Computed values

Ti substituting for Mo at the coincidence interface of tetragonal MoSi2(110) with Ti-terminated TiN(111), lowest-energy site, one solute atom per 0.71 nm², 4:9 surface unit cell match, twist angle 0.1°, TiN strain 0.9% and 0.6% by r2SCAN (remark: an idealized interface, with no sites tried inside the TiN; may not be fully relaxed) → distance between the titanium solute and its closest titanium neighbor 2.52 Å, solute-to-nearest-Si distance for the Ti solute 2.58 Å, solute-to-nearest-Mo distance for the Ti solute 3.24 Å, Bader charge of solute Ti 1.04 e, Hirshfeld spin moment of the Ti solute 0.35 μ_B, Voronoi polyhedral volume of the Ti solute atom 14.6 Å3